{"compound": "Sr3BN3", "space_group": "P4/mmm", "system": "lithium replacing strontium, site 2h at 0.5 0.5 0.29", "method": "r2SCAN with HSE06 band edges", "remark": "further charges may be stable", "number of singly occupied orbitals in the 0 charge state": 1, "number of singly occupied orbitals in the -1 charge state": 0.00}
{"compound": "Ruddlesden-Popper rubidium tetrachlorocadmate", "system": "chlorine-site vacancy, site 4e at 0 0 0.16", "method": "r2SCAN+rVV10 with HSE06 band edges", "number of singly occupied orbitals in the +1 charge state": 0.00, "number of singly occupied orbitals in the 0 charge state": 1, "number of singly occupied orbitals in the -1 charge state": 0.00}